Simulation summary

In2ZnRhBa (space group P4/mmm, #123) | r2SCAN | ρλ product along the least favorable axis 21.1 ×10⁻¹⁶ Ω m² | current spin polarization 12 %
Lu2PbTe4 (space group P2/m, #10) | r2SCAN+rVV10 | electric field gradient V_zz at Pb -9.21 ×10²¹ V/m² | η_Q(Pb) 0.32
ZrAlSbO6 (space group P42nm, #102) | r2SCAN | energy separation between the two highest valence bands 0.33 eV
Ga2SbS4 (space group P4/nnc, #126) | HSE06 | computed direct band gap 3.16 eV | computed band gap including spin-orbit coupling 2.80 eV | computed direct band gap with SOC 3.05 eV